α-Al₂O₃ in R-3c, Y_Al–Mg_Al complex, charge 0, spin 1/2, about C1 symmetry, nucleus: Al with 6 O at 1.80 to 1.99 Å, 1.97 Å from the atom with the most spin by DD-PBE0 on HSE06 geometries (remark: the sign means little, as η is near 1) -> e²qQ/h of ²⁷Al 3.88 MHz
wurtzite AlN in P63mc, Ge on Al's site next to Hf on Al's site, charge -1, spin 1/2, about Cs symmetry, nucleus: Al with 4 N at 1.87 to 1.90 Å, 3.01 Å from the atom with the most spin, mean of 2 alike by HSE06 -> e²qQ/h of ²⁷Al -3.04 MHz, EFG asymmetry parameter η 0.83, Voronoi atomic spin population ρ 0.033 electrons, p-orbital spin population in the atom's PAW sphere 0.001 electrons, d-orbital spin population in the atom's PAW sphere 0.006 electrons